According to N12, monoclinic Zn2SO in Pm, monoclinic has a hole effective mass m_h* harmonically averaged over directions of 0.535 m0, a VRH shear modulus G of 39.14 GPa, a Young's modulus (Voigt–Reuss–Hill average) of 104.3 GPa, a frequency of the highest optical mode at Γ in the computed cell of 492.1 cm⁻¹, a ν_VRH of 0.332 and a polycrystalline longitudinal sound velocity of 5.634 km/s. At the PET-OMat-S (machine-learned potential) level, tetragonal V4IrAu in P4/mmm, tetragonal shows a lowest optical-branch frequency at the BZ center (negative for an imaginary mode) of 64.31 cm⁻¹. According to GGA-PBEsol, cubic YbNi4Au in F-43m, cubic (remark: doubtful) has a lattice parameter a of 6.839 Å. Measurements on it find a = 6.969 Å (MgSnCu4 type, X-ray powder diffraction). At the GGA-PBEsol level, orthorhombic HfTi2N in Cmmm, orthorhombic shows a ΔH_f of -1.13 eV per atom. At the GGA-PBEsol level, D019 MoIr3 (biaxially strained by +2.4% in the (11-20) plane) shows a lowest optical-branch frequency at the BZ center (negative for an imaginary mode) of 96.40 cm⁻¹. At the HSE12s level, tetragonal MgPd2Cu in P4/mmm, tetragonal shows a V/N of 14.5 Å³/atom. According to r2SCAN+SOC, NbS2IBr in P-1 (remark: doubtful: it includes the strain energy of another functional's geometry) has a ΔH_f of -0.99 eV per atom. According to HSE06+D3(BJ), trigonal HfZr2S3Se3 in P3m1, trigonal has a computed electronic band gap of 1.31 eV. According to GGA-PBEsol, trigonal MgAl2Si2 in P-3m1, trigonal has a V/N of 18.8 Å³/atom. At the r2SCAN meta-GGA level, Li2Ba2ZrSe3S2 in C2/m shows an electron effective mass m* of 0.58 m0. At the r2SCAN meta-GGA level, triclinic Ba2SnPb3O6 in P1, triclinic (remark: doubtful) shows a hole effective mass m_h* harmonically averaged over directions of 0.896 m0. At the DFT-LDA level, trigonal Cd3Mg3S2Se4 in P-3m1, trigonal (remark: doubtful: it includes the strain energy of another functional's geometry) shows a ΔH_f of -0.87 eV per atom. At the AM05 level, orthorhombic Ba2Sr3Pd in Immm, orthorhombic shows a DOS near E_F (about ±0.2 eV) of 0.988 states/eV per atom. According to r2SCAN+D3(BJ)-ATM, hexagonal FrScO2 in P63/mmc, hexagonal has a static dielectric constant of 30.3. According to r2SCAN meta-GGA, orthorhombic LaPtPdAu in Pmmm, orthorhombic has a DOS near E_F (about ±0.2 eV) of 0.263 states/eV per atom, a mean magnitude of the group velocity on the Fermi surface of 5.292 10⁵ m/s, an intraband plasma frequency ω_p (isotropic average) of 3.876 eV and a directionally averaged resistivity–mean free path product of 26.06 10⁻¹⁶ Ω m². According to TM, KRb3AuICl2 in Pm has a computed electronic band gap of 3.04 eV. At the r2SCAN meta-GGA level, In2Al4P5As in P3m1 (on the lattice of Ga2Al4P5As) shows an avg. NN distance r_NN of 2.339 Å and an average nearest-neighbor distance at the 4-coordinate In site of 2.461 Å. According to HSE06 hybrid DFT, orthorhombic CoAl2 in Cmcm, orthorhombic has a V/N of 12.6 Å³/atom. According to GGA-PBEsol, cubic YZrAl4 in F-43m, cubic has a lowest optical-branch frequency at the BZ center (negative for an imaginary mode) of 155.7 cm⁻¹. At the DFT-LDA level, tetragonal Li4OCl2 in I4/mmm, tetragonal shows an electron effective mass m* of 0.56 m0. According to DFT-LDA, Ir5Pt3 in P4/mmm (at 7.5 GPa) has a DOS near E_F (about ±0.2 eV) of 1.203 states/eV per atom. According to rVV10, Ge2TiCl8 in C2/m has a ΔH_f of -1.34 eV per atom. At the GGA-PBEsol level, Ag2TeF6 in P-31m (remark: doubtful: it relaxed to a cell whose proportions differ from the given one's by over 8%) shows a computed E_g^dir of 2.435 eV. At the mBEEF level, orthorhombic SnSi3 in Imm2, orthorhombic (-1.6% [001] uniaxial strain) shows a strain-induced change in total energy of 2.666 meV atom⁻¹ and a stress along the uniaxial loading direction (positive for tension) of -2.305 GPa. At the SevenNet-0+D3(BJ) (machine-learned potential) level, tetragonal POBr in P4/nmm, tetragonal shows a V/N of 15.7 Å³/atom. According to r2SCAN+SOC, orthorhombic Ru3ZnAl4 in Pmmm, orthorhombic has a DOS near E_F (about ±0.2 eV) of 0.308 states/eV per atom. According to r2SCAN meta-GGA, monoclinic CsNaK2I4 in P2/m, monoclinic has a hole effective mass m_h* harmonically averaged over directions of 1.132 m0. According to r2SCAN meta-GGA, Y3Pt2Zn in P4/mmm has a DOS near E_F (about ±0.2 eV) of 0.547 states/eV per atom. According to DFT-LDA, hexagonal BaNiCu in P-6m2, hexagonal (using the BaNiZn cell parameters) has a net magnetization of 0.00 μB/atom. At the evGW@r2SCAN level, LiCuAl2Se4 in I-4 shows a computed E_g^dir of 3.338 eV. At the GGA-PBEsol level, orthorhombic LaNi2PC in Cmcm, orthorhombic shows a lowest optical-branch frequency at the BZ center (negative for an imaginary mode) of 113.1 cm⁻¹. According to PET-OMat-S (machine-learned potential), tetragonal CoNi3Ga4Ge4 in I-42m, tetragonal (-1.2% [110] uniaxial strain) (remark: without LO-TO splitting) has an ω_max(Γ) of 260 cm⁻¹.